Calculated properties

When a two-dimensional crystal of BiSbTe3 is calculated with HSE06 hybrid DFT, the calculated smallest direct gap is 1.380 eV. When a two-dimensional crystal of SnBiSbTe4 is calculated with r²SCAN+rVV10, the calculated smallest direct gap is 0.949 eV. When a two-dimensional crystal of MoSe2 (molybdenum diselenide) (two layers, turned 180°, Se over a hollow) is calculated with PBE+D2, the calculated smallest direct gap is 1.431 eV. When a two-dimensional crystal of MoS2 (molybdenum(IV) sulfide) (two layers, parallel, S over S) is calculated with HSE03, the calculated smallest direct gap is 2.198 eV. We ran r²SCAN+rVV10 on a two-dimensional crystal of MoTe2 (molybdenum ditelluride) (two layers, turned 180°, Te over a hollow) and found that its calculated smallest direct gap is 1.239 eV. When a sheet of InSe is calculated with HSE06@PBE, the calculated smallest direct gap is 2.374 eV. When a two-dimensional crystal of Cd2AsI is calculated with revPBE+D3(BJ)+SOC, the calculated smallest direct gap is 0.308 eV. We ran PBE+D3(BJ) on a sheet of SnS2 (two layers, turned 180°, S over Sn) and found that its calculated smallest direct gap is 1.665 eV. We ran HSE06 hybrid DFT on a two-dimensional crystal of LaLuGeI2 (two layers, parallel, I over I) (remark: doubtful: the run may have ended in a false, metastable or unconverged electronic or spin state) and found that its calculated smallest direct gap is 0.492 eV. When a two-dimensional crystal of TiS2 (titanium(IV) sulfide) is calculated with HSE06 hybrid DFT, the calculated smallest direct gap is 1.111 eV. When a sheet of HfSSe (two layers, parallel, S over Se) is calculated with PBE+D3(BJ), the calculated smallest direct gap is 1.543 eV. We ran DFT-LDA on a two-dimensional crystal of GaTe (gallium(II) telluride) (two layers, parallel, Te over Te) and found that its calculated smallest direct gap is 1.378 eV. We ran HSE03 on a two-dimensional crystal of SnSSe (two layers, turned 180°, S over S) and found that its calculated smallest direct gap is 1.609 eV. When a two-dimensional crystal of BiInSeTe2 (two layers, turned 180°, Te over Se) is calculated with SCAN, the calculated smallest direct gap is 0.657 eV. When a sheet of CdCl2 (two layers, turned 180°, Cl over Cd) is calculated with LDA (VWN), the calculated smallest direct gap is 3.447 eV. We ran HSEsol on a two-dimensional crystal of BiSbSe2Te (two layers, parallel, Se over Se) and found that its calculated smallest direct gap is 1.309 eV. When a two-dimensional crystal of InGaTe2 is calculated with PBE0+D3(BJ)-ATM, the calculated smallest direct gap is 2.830 eV. We ran rev-vdW-DF2 on a two-dimensional crystal of SnBiSbS4 (two layers, turned 180°, S over a deeper S) and found that its calculated smallest direct gap is 0.610 eV. We ran r²SCAN+D3(BJ) on a sheet of PbHgTe2 (two layers, turned 180°, Te over Te) (remark: doubtful) and found that its calculated smallest direct gap is 0.639 eV. When a sheet of BiSbSe3 (two layers, turned 180°, Se over Sb) is calculated with vdW-DF-C09, the calculated smallest direct gap is 0.512 eV. We ran DFT (PBEsol) on a two-dimensional crystal of PbCl2 (lead dichloride) (two layers, parallel, Cl over Cl) and found that its calculated smallest direct gap is 3.319 eV. We ran HSE06 hybrid DFT on a two-dimensional crystal of Y2Te2Se (two layers, parallel, Te over Te) and found that its calculated smallest direct gap is 1.938 eV. When a two-dimensional crystal of GeSe (germanium monoselenide) (two layers, turned 180°, Ge over a hollow) is calculated with HSE06@PBE, the calculated smallest direct gap is 2.284 eV. We ran HSE06 hybrid DFT on a two-dimensional crystal of GaSe (gallium(II) selenide) (two layers, turned 180°, Se over a hollow) and found that its calculated smallest direct gap is 2.351 eV.